Simulation summary

CaSnCl4 (space group C2/m) | HSE06+D3 | magnetic moment per atom: 0.00 μB/atom
Tl₂HfSeS₂ (space group P2₁/m) | r²SCAN+rVV10 | magnetic moment per atom: 0.00 μB/atom
BaCu₂GeS₄ (space group P3₁21) | r²SCAN+rVV10 | magnetic moment per atom: 0.00 μB/atom
α-iron orthosilicate | HSE | magnetic moment per atom: 0.00 μB/atom
Ca5(AsO4)3Cl (space group P63) | r²SCAN | magnetic moment per atom: 0.00 μB/atom
ZrCo₄Ga₃ (space group P4/mmm) | r²SCAN | magnetic moment per atom: 0.00 μB/atom
Tb2GaSe (space group Cmcm) | r²SCAN (remark: 4f moments left out) | magnetic moment per atom: 0.00 μB/atom
KTb2CuS4 (space group Cmcm) | r²SCAN+rVV10 (remark: 4f moments left out) | magnetic moment per atom: 0.00 μB/atom
MoBrCl3 (space group P-1) | r²SCAN+U+rVV10 | magnetic moment per atom: 0.00 μB/atom
YScFe4 (space group F-43m) | r²SCAN | magnetic moment per atom: 1.19 μB/atom
Sr₂As (space group I4/mmm) | r²SCAN | magnetic moment per atom: 0.00 μB/atom
Fe₅Pd₇ (space group P4/mmm) | GGA-PBEsol | magnetic moment per atom: 1.44 μB/atom
La₃AlO₆ (space group Cmc2₁) | r²SCAN | magnetic moment per atom: 0.00 μB/atom
LiHfS₂ (space group R3m) | r²SCAN | magnetic moment per atom: 0.00 μB/atom
inverse perovskite Ca₃TlN | r²SCANh | magnetic moment per atom: 0.00 μB/atom
Nb4Fe4Si7 (space group I4/mmm) | r²SCAN | magnetic moment per atom: 0.00 μB/atom
Ta₅Ge₃B (space group P6₃/mcm) | r²SCAN+rVV10 | magnetic moment per atom: 0.00 μB/atom
Y₃Si₆N₁₁ (space group P4bm) | r²SCAN+rVV10 | magnetic moment per atom: 0.00 μB/atom
LiAlCl4 (space group P-42c) | r²SCAN | magnetic moment per atom: 0.00 μB/atom
Y2Ge (space group P-62m) | r²SCAN | magnetic moment per atom: 0.66 μB/atom
CaLa₂Mn₆Rh₇O₂₄ (space group R3̄) | HSE (remark: the magnetic order is undecided) | magnetic moment per atom: 0.03 μB/atom
Lu₁₅Cu₁₆WO₄₈ (space group Cm) | r²SCAN+U (remark: the magnetic order is undecided) | magnetic moment per atom: 0.04 μB/atom
CuGa₂Te₄ (space group I4̄2m) | r²SCAN+rVV10 | magnetic moment per atom: 0.00 μB/atom
AgPbSbTe₃ (space group P3m1) | r²SCAN+rVV10 | magnetic moment per atom: 0.00 μB/atom
Nb3S4 (space group P63/m) | r²SCAN | magnetic moment per atom: 0.00 μB/atom
Zr₂PS (space group R3m) | r²SCAN | magnetic moment per atom: 0.00 μB/atom
Tl₂SiSe₃ (space group P1̄) | r²SCAN | magnetic moment per atom: 0.00 μB/atom
Mg₄Ga₇AlSn₄N₁₆ (space group I4̄) | r²SCANh | magnetic moment per atom: 0.00 μB/atom
ordered In₀.₅Ga₀.₅Bi (space group I4̄2d) | r²SCAN+rVV10 | magnetic moment per atom: 0.00 μB/atom
AgCr₇N₁₆ (space group Amm2) | r²SCAN | magnetic moment per atom: 0.11 μB/atom
Mg2Co3Si (space group R-3m) | GGA-PBEsol | magnetic moment per atom: 0.41 μB/atom
Gd7ScMo12O48 (space group Cm) | r²SCAN (remark: the magnetic order is undecided) | magnetic moment per atom: 0.10 μB/atom